At the DFT (LDA) level, a C_P center in As1 In3 N1 P1 (space group No. 156) (1 in every 4 substituted) shows a density of states within about 0.4 eV of the Fermi level of 0.136 states/eV per atom.
According to DFT-PBE, a Nᵢ⁰ center in Al1 B6 Mg2 (space group No. 191) (36 atoms per supercell) has a density of states within about 0.4 eV of the Fermi level of 0.143 states/eV per atom.
According to WC, a W_Zr center (14-fold site) in O1 Ti2 Zr1 (space group No. 65) (with 25% tungsten) has a density of states within about 0.4 eV of the Fermi level of 0.804 states/eV per atom.
At the vdW-DF-cx level, a V_Sn⁰ center in C1 Si6 Sn1 (space group No. 160) (32 atoms per supercell) shows a density of states within about 0.4 eV of the Fermi level of 0.243 states/eV per atom.